Calculated properties

[DFT-PBEsol] diffusion of the pair of substitutional Mn and a vacancy on Al sites along the Σ5 (310)[001] symmetric tilt grain boundary in CsCl-type IrAl (remark: not checked against measurements): migration barrier (along [001]) = 1.13 eV
[DFT-PBEsol] MoSi₂ [I4/mmm], interstitial silicon (remark: the same calculation in r2SCAN missed its lab check on diffusion in compounds; a lower path may exist): migration barrier (along c) = 2.64 eV
[RPBE on r2SCAN geometries] MoN [Pnma], osmium diffusion via vacancies, substituting for Mo, with an Mo vacancy partner, cell setting b < c < a (remark: not checked against measurements; the perfect host can distort, which makes this less sure; activation energies built on it missed their lab check): migration barrier (along [100]) = 2.88 eV, upper bound on the migration barrier (in all three dimensions) = 2.89 eV, top of the highest hop in which the guest moves (above the lowest guest-vacancy pair) = 1.44 eV
[DFT (r2SCAN)] HfC [Fm-3m], sodium diffusion via vacancies, occupying the Hf lattice site, associated with a missing Hf atom (remark: not checked against measurements; a lower path may be missing; activation energies built on it missed their lab check): migration barrier (in all three dimensions) = 5.19 eV, top of the highest hop in which the guest moves (above the lowest guest-vacancy pair) = 3.84 eV
[optB86b-vdW on r2SCAN geometries] Hf [P6₃/mmc], sodium diffusion via vacancies, occupying the Hf lattice site, associated with a missing Hf atom (remark: not checked against measurements): migration barrier (in all three dimensions) = 1.02 eV, top of the highest hop in which the guest moves (above the lowest guest-vacancy pair) = 0.39 eV, solute-vacancy binding energy (positive if they attract) = 0.16 eV
[optB86b-vdW on r2SCAN geometries] NbSi₂ [P6₂22], indium diffusion via vacancies, occupying the Si lattice site, associated with a missing Si atom (remark: not checked against measurements; activation energies built on it missed their lab check): migration barrier (along [001]) = 0.90 eV, upper bound on the migration barrier (in all three dimensions) = 0.98 eV, top of the highest hop in which the guest moves (above the lowest guest-vacancy pair) = 0.51 eV